formula  space group  theory  Abbe number  variation of the optical absorption onset with polarisation [eV]  IPA optical dielectric constant  photovoltaic efficiency limit for an absorber thickness of 500 nm [%]  absorption coefficient at 589 nm [per μm]
LiCuB3N3I2  #3  r²SCAN+rVV10 with independent particles and HSE06's gap  26.7  0.28  3.82  0.0  0.00